## monoclinic HfO2 [P2_1/c, No. 14], Sr_Hf–Ti_Hf pair, net charge -2 e
DFT (r2SCAN) results
remark: such values missed their lab check, which had only other elements
initial-state chemical shift of the hafnium 4f binding energy for one atom 3.0 Å from the centre of the defect, referenced to the perfect lattice: -0.38 eV
initial-state chemical shift of the hafnium 4f binding energy for one atom 4.3 Å from the centre of the defect, referenced to the perfect lattice: -0.57 eV

## quartz (SiO2) [P3_221, No. 154], Mg_Si–Mg_Si pair, minimum-energy configuration at every charge state
hybrid DFT (HSE06) results
remark: depends on the cell's size; not checked against measurements
relaxation volume in charge state -1 with the Fermi level at the valence band maximum: 35.8 Å³
relaxation volume for q = -1, EF at the CBM: 19.0 Å³